## Cd2InAl3O8 (R-3m)
PBEsol results
lowest optical-branch frequency at the BZ center (negative for an imaginary mode): 128.1 cm^-1
average high-frequency dielectric constant: 4.163
average lattice thermal conductivity at room temperature: 12.99 W/(m K)
lattice thermal conductivity perpendicular to the c axis at room temperature: 11.46 W/(m K)
phonon thermal conductivity along the c-axis at room temperature: 16.06 W/(m K)
direction-averaged lattice contribution to the thermal conductivity at room temperature with every element isotopically pure: 13.20 W/(m K)

## Ca2Sn3PbTe6 (C2)
vdW-DF3-opt1 results
remark: doubtful: it includes the strain energy of another functional's geometry
formation energy per atom: -0.8 eV per atom

## intermetallic MgCuAl (Imma), under 5 GPa pressure
PBEsol results
mean atomic volume: 15 A^3/atom

## cobalt platinum nitride (Co₃PtN) (Pm3̄m), (001)-plane biaxial strain: +1%
LDA results
DOS near E_F (about ±0.2 eV): 1.069 states/eV per atom
spin polarisation in the vicinity of the Fermi level: -70.40 %
max. atomic spin moment m_s: 1.493 Bohr magnetons